DFT results

When a Zn atom (neighbours O at 1.90, 2.00 and 2.04 Å; H at 1.66 Å; nearest metal Ga at 2.80 Å; 1.66 Å from the defect) at an O vacancy holding one H (charge -1; as H on metal; the missing O was bonded to 1 In and 3 Zn; nearest metals In at 1.6 Å, In at 1.8 Å, Zn at 2.0 Å, Zn at 3.6 Å and In at 3.9 Å) in amorphous InGaZnO4 cooled from the melt at 270 K/ps is calculated with r2SCAN ΔSCF (remark: not checked against measurements; a learned potential made the glass; metals trap two of the electrons, and in HSE06 such forms are almost never as stable as charge +1; includes a lasting rearrangement of the glass; without the cell's charged background, about 0.2 eV higher per unit of positive charge), the ΔEB(Zn 2p) with respect to the pristine-film Zn average is 0.41 eV.

When the etch step (*N)2SiF2 + HF(g) → (*N)SiF3 + *NH (HF breaking the Si-N back bond; once the site has reacted with 1 HF; the site also has a dative bond to *NH2) on (0001) face of beta-Si3N4 carrying 6.0 OH and 6.0 NH groups per square nanometer (1.50 nm² cell) is calculated with r2SCAN+rVV10 (remark: one edge is a state of the slab's back; the surface is metastable, as it has a lower form), the calculated electronic gap of the starting thin slab model, counting surface states is 4.62 eV and the calculated bandgap of the thin slab with surface states in the adsorbed-product configuration is 4.63 eV.

We ran r2SCAN+rVV10 on Y-substituted polar orthorhombic ZrO2 with Y on 6.25% of cation sites and 1.56% of the O sites vacant to compensate it ((111) film at -3% biaxial strain, one quasi-random Zr30Y2O63 cell, uniform polarization reversal through the tetragonal structure) and found that its mean anion displacement relative to the cations is 0.527 Å and its path-averaged effective charge of an anion is -1.98 e.

When the dissociative attachment process e + ReBr2 → Br⁻ + ReBr in the gas phase is calculated with ωB97M-V//ωB97X-D3(BJ) (remark: not checked against measurements; a ground state's spin is unsure), the 0 K thermochemical threshold energy is 0.80 eV.

We ran ωB97M-V//ωB97X-D3(BJ) on the reaction MoF2Cl3(g) + e⁻ → MoF2Cl2⁻(g) + Cl(g) (remark: not checked against measurements) and found that its 0 K thermochemical threshold energy is -0.54 eV.

We ran HSE06//r2SCAN+rVV10 on ML-MoS2 with a substitutional Cl density of 5.7 nm⁻² on S sites (1.40 nm² cell) (remark: a rebuilt layer, which a real surface needn't reach) and found that its ΔE_vac vs. the unmodified surface (referenced to the potential deep in the slab) is -0.69 eV.

We ran LAK on r2SCAN geometries on an O atom (bonded to 1 Ga and 3 Zn; 3.23 Å from the defect) at an O vacancy holding one H (charge +1; as H on metal; the missing O was bonded to 1 In, 1 Ga and 1 Zn; nearest metals Ga at 1.8 Å, Zn at 1.9 Å, In at 2.2 Å, In at 3.5 Å and Ga at 3.5 Å) in In-Ga-Zn oxide (amorphous, 2:1:2 metal atomic ratio) (remark: such values missed their lab check; a learned potential made the glass) and found that its ¹⁷O C_Q is 1.03 MHz.

We ran scalar-relativistic r2SCAN on a pair of neutral Ge and Br atoms in vacuum (lowest electronic state found, spin-unrestricted) and found that its ⟨S**2⟩ at r = 0.6 Å is 3.76, its ⟨S**2⟩ at r = 0.7 Å is 0.78, its ⟨S**2⟩ at r = 0.8 Å is 0.77, its ⟨S**2⟩ at r = 0.9 Å is 0.76, its ⟨S**2⟩ at r = 1 Å is 0.76 and its ⟨S**2⟩ at r = 1.1 Å is 0.76.

We ran harmonic transition-state theory on rev-vdW-DF2 on Mo(PF2)2(PF3)2* dissociation into Mo(PF2)(PF3)2* and PF2* on Mo(110) (remark: this method missed its lab check on barriers; an earlier saddle may be higher) and found that its log10(kf/s⁻¹) at 200 °C is 6.4, its log10(kf/s⁻¹) at 300 °C is 7.5, its log10(kf/s⁻¹) at 400 °C is 8.3 and its log10 of the reverse reaction rate per site in s⁻¹ at unit coverages and 300 °C is 8.3.

We ran r2SCAN+rVV10 on rescaled r2SCAN geometries on the H–vacancy complex in Pt (Fm-3m, no. 225) (remark: not checked against measurements; run without spin, though r2SCAN would give the crystal moments) and found that its log10 of the vacancy-to-host-atom ratio at which half of the hydrogen is trapped at 100 °C is -8.2, its log10 of the vacancy-to-host-atom ratio at which half of the hydrogen is trapped at 400 °C is -4.5 and its log10 of the vacancy-to-host-atom ratio at which half of the hydrogen is trapped at 800 °C is -2.8.

We ran LAK on r2SCAN geometries on an O atom (bonded to 2 Ga and 1 Zn at 1.83 to 2.03 Å) in In-Ga-Zn oxide (amorphous, 1:2:1 metal atomic ratio) (defect-free, quenched sample 4) (remark: such values missed their lab check; a learned potential made the glass) and found that its ¹⁷O C_Q is -5.16 MHz.

When the antipolar Pbca phase of Hf0.5Zr0.5O2 (clamped to the polar phase's (111) plane at +1% biaxial strain, in its own lowest orientation, one quasi-random Hf16Zr16O64 cell) is calculated with PBEsol (remark: not checked against measurements), the ΔE vs. polar Pca21 film is -9.4 meV per formula unit.

When P-doped Pd(100) (one substitutional dopant, site 1.9 Å below the surface) (P relaxes off the site) is calculated with rev-vdW-DF2, the P height above the topmost atoms of the clean surface is -0.87 Å, the displacement Δr of P from its nominal lattice site is 1.16 Å, the closest phosphorus–palladium contact distance is 2.23 Å, the Bader effective charge of P is 0.39 e and the maximum relaxation distance of any host atom is 0.55 Å.

When the third intermediate in the aqueous cleavage of the Si-N bond of Si(OH)3-NH2 (a cluster model of silicon nitride) by water (6 further explicit waters, in pure water, associative path; at this point: adduct) is calculated with ωB97M-V/SMD//B3LYP-D4, the bond order (Wiberg) of the Si–N linkage to the departing fragment is 0.41, the IAO partial charge of the central Si is 1.86 e and the q_IAO(leaving N) is -0.76 e.

When interstitial Ru in wurtzite GaN (P63mc) (in its lowest form at each charge) is calculated with HSE06 (remark: not checked against measurements), the V_rel (q = +2, EF = VBM) is 13.2 Å^3, the relaxation volume in charge state +2 with the Fermi level at the conduction band minimum is 25.4 Å^3, the gradient of formation energy against tensile biaxial strain, (001) plane, charge +2, p-type limit (EF at VBM) is -377 meV/% and the strain sensitivity of the charged-state formation energy at the VBM, q = +2, uniaxial tensile stress along [100], signed per unit tensile strain is -128 meV/%.

When an In atom (bonded to 5 O; to 6 O without the defect; 3.69 Å from the defect) at interstitial H (charge -1; as a hydroxyl; nearest metals Zn at 2.5 Å, Zn at 2.6 Å, Ga at 2.9 Å, In at 3.4 Å and Ga at 3.5 Å) in In-Ga-Zn oxide (amorphous, 1:1:2 metal atomic ratio) is calculated with LAK on r2SCAN geometries (remark: such values missed their lab check, which had only other elements; a learned potential made the glass; metals trap two of the electrons, and in HSE06 such forms are almost never as stable as charge +1), the quadrupole coupling constant C_Q of ¹¹⁵In is -136 MHz.

When the addition reaction RuO4 + H2 → RuH(O)3(OH) in the gas phase is calculated with transition-state theory with Eckart tunneling on PW6B95-D3(BJ)//ωB97X-D3(BJ) (remark: not checked against measurements; may be far slower at low pressure), the log10(k∞/cm³ molecule⁻¹ s⁻¹) at 100 °C is -42.1, the log10(k∞/cm³ molecule⁻¹ s⁻¹) at 200 °C is -36.7, the log10(k∞/cm³ molecule⁻¹ s⁻¹) at 300 °C is -32.6 and the log10(k∞/cm³ molecule⁻¹ s⁻¹) at 400 °C is -29.5.

When an O atom (bonded to 1 Ga and 2 Zn; to 1 Ga and 3 Zn without the defect; 3.70 Å from the defect) at an O vacancy holding two H (charge +2; as one H on metal and a hydroxyl; the missing O was bonded to 1 In, 1 Ga and 1 Zn; nearest metals Ga at 2.1 Å, Zn at 2.5 Å, In at 2.7 Å, Zn at 3.3 Å and Ga at 3.5 Å) in In-Ga-Zn oxide (amorphous, 1:3:6 metal atomic ratio) is calculated with LAK on r2SCAN geometries (remark: such values missed their lab check; a learned potential made the glass), the ¹⁷O C_Q is 3.99 MHz.

When an F atom (bonded to Ta of the surface; F-surface Ta 1.91 Å; one of 2 alike) of reacted NF3 (split into N (on Ta) and 3 × F (on Ta)) on TaN(100) (cubic, clean, distorted) (coverage 0.65 per nm²) is calculated with r2SCAN on r2SCAN+rVV10 geometries (remark: the thin slab distorts; the surface is metastable, as it has a lower form; other products may be lower), the Bader charge on F in the ground state is -0.69 e, the net Bader charge of the core-ionized fluorine atom, core-hole charge included is 0.00 e, the Bader electrons gained by the adsorbate upon core-hole creation (overestimates the charge transfer) is 0.33 and the highest minus lowest initial-state F 1s core-level shift (CLS) among like atoms is 0.19 eV.

When a Sn_Hf center in monoclinic HfO2 (P21/c, no. 14) (net spin 1 μB at charge -1 and 0 μB at charge -2) is calculated with DD-r2SCAN (remark: one charge is never the lowest (negative U); such values missed their lab check), the Franck–Condon shift dFC in charge state -1, from the geometry of charge state -2 is 1.24 eV, the dimensionless Huang–Rhys coupling constant S for the defect relaxing in charge state -1 from its charge -2 geometry is 25, the effective phonon energy ħΩ in charge state -1, along the -1/-2 configuration coordinate is 44 meV, the Franck–Condon shift dFC in charge state -2, from the geometry of charge state -1 is 1.17 eV, the dimensionless Huang–Rhys coupling constant S for the defect relaxing in charge state -2 from its charge -1 geometry is 25 and the effective phonon energy ħΩ in charge state -2, along the -1/-2 configuration coordinate is 42 meV.

When the reaction Si-O + H2O → Si-OH + H-O of one molecule with one Si-O bond in BPSG with an atomic ratio B:P:Si = 3:2:14 (modeled as Si28B6P4O75) (at one 1.66 Å bond picked for a low transition state, with the attacked Si bonded to 4 O, and the leaving O to 1 P and 1 Si at an angle of 123° to the bond) is calculated with PBE0-D3(BJ) on r2SCAN+rVV10 geometries (remark: the glass is a bond-switching model; the molecule splits at another bond first), the calculated HOMO–LUMO gap of the product cell at Γ is 7.80 eV.

We ran r2SCAN+rVV10 on one N2 molecule in SiO2 (amorphous, densified) (at one cell's bottleneck, in a ring of 7 Si and 7 O atoms, centred 1.85 Å from the nearest atom of the undisturbed glass, closest contact N to O 2.38 Å) (remark: the glass is a bond-switching model) and found that its jump length across the barrier is 7.2 Å, its largest net atomic displacement in the glass network on barrier crossing is 0.3 Å, its Em of that single hop from its higher-energy site (coarser settings) is 2.07 eV and its saddle-point energy of that single hop relative to its lower-energy endpoint (lower-precision settings) is 2.11 eV.

We ran HSE06 on r2SCAN geometries on an O atom (neighbours Zn at 1.92 Å (which has 4 O), Zn at 1.93 Å (5 O), Zn at 1.99 Å (4 O), Zn at 2.07 Å (4 O); 2.49 Å from the defect) at interstitial H (charge 0; as H on metal; nearest metals Zn at 1.7 Å, Zn at 2.4 Å, Ga at 2.6 Å, Zn at 2.9 Å and Ga at 3.0 Å) in gallium zinc oxide (amorphous, 1 Ga per 1 Zn) (remark: a learned potential made the glass; this form is never the stable one in HSE06) and found that its local s spin magnetization inside the PAW sphere is 0.006 electrons and its α minus β p-electron population in the atom's PAW sphere is 0.108 electrons.

We ran rev-vdW-DF2 on breakdown of AlH(CH3)Cl already adsorbed on Al-terminated θ-CuAl2(001) into co-products AlHCl* and CH3* (remark: this method missed its lab check) and found that its activation energy from the adsorbed reactant is 0.57 eV and its transition-state energy relative to the gas-phase reactant is -1.18 eV.